First-principles data

r2SCAN+rVV10 shifted to the HSE06 gap gives Bi$_{2}$Te$_{3}$ in Fmm2 a refractive index n$_{a}$ at 589 nm of 6.45, a n$_{b}$(589 nm) of 6.61 and a RI at 589 nm (along c) of 6.45. In experiments on Bi2Te3 (R-3m), the refractive index is 9.2. In experiments on Bi2Te3 (phase not stated), the refractive index is 9.2 (single crystal, in the basal plane, over 8-14 um wavelength).

r2SCAN+U shifted to the HSE06 gap gives GeMoO$_{6}$Ti in P$\bar{3}$1c a n$_{o}$(589 nm) of 2.65 and a RI at 589 nm (along c) of 2.75.

r2SCAN shifted to the HSE06 gap predicts that Ca$_{2}$O$_{8}$Te$_{3}$ in C2/c has a refractive index at 589 nm in a direction 41° from the a axis of 1.82, a n$_{b}$(589 nm) of 1.84 and a refractive index (589 nm, 35° from c) of 1.95.

r2SCAN+U shifted to the HSE06 gap predicts that CaMnNbO$_{6}$Sr in I$\bar{4}$m2 has a n$_{o}$(589 nm) of 2.24 and a RI at 589 nm (along c) of 2.09.

r2SCAN shifted to the HSE06 gap gives Ag$_{2}$BaS$_{2}$ in I4/mmm a n$_{o}$(589 nm) of 2.83 and a RI at 589 nm (along c) of 3.26.

r2SCAN+rVV10 shifted to the HSE06 gap gives CdPo$_{4}$SnTl$_{2}$ in I$\bar{4}$2m a n$_{o}$(589 nm) of 4.04 and a RI at 589 nm (along c) of 4.06.

r2SCAN shifted to the HSE06 gap with spin–orbit coupling gives BiScTeO6 in P-31c a n$_{o}$(589 nm) of 2.24 and a RI at 589 nm (along c) of 2.21.

r2SCAN+U shifted to the HSE06 gap gives tokyoite (Ba$_{2}$HMnO$_{9}$V$_{2}$) a n$_{b}$(589 nm) of 1.99, a refractive index (589 nm, nearly ⊥ bc plane) of 2.00 and a refractive index (589 nm, 9° from c) of 2.08.

r2SCAN+rVV10 shifted to the HSE06 gap gives BiK$_{3}$Tb$_{2}$Te$_{6}$ in C2/m a RI (λ = 589 nm, ⊥ ab plane) of 2.80, a n$_{b}$(589 nm) of 3.19 and a refractive index n$_{a}$ at 589 nm of 3.19.

r2SCAN+rVV10 shifted to the HSE06 gap gives Ag$_{2}$Se$_{2}$Sr in P$\bar{3}$m1 a n$_{o}$(589 nm) of 2.78 and a RI at 589 nm (along c) of 2.84.

r2SCAN shifted to the HSE06 gap predicts that Mg2Hg2RuO6 in C2/m has a n$_{b}$(589 nm) of 2.17, a refractive index at 589 nm in a direction 10° from the a axis of 2.27 and a refractive index (589 nm, 18° from c) of 2.69.

r2SCAN shifted to the HSE06 gap with spin–orbit coupling gives ClI$_{4}$Pa in I4/m a n$_{o}$(589 nm) of 2.65 and a RI at 589 nm (along c) of 2.18.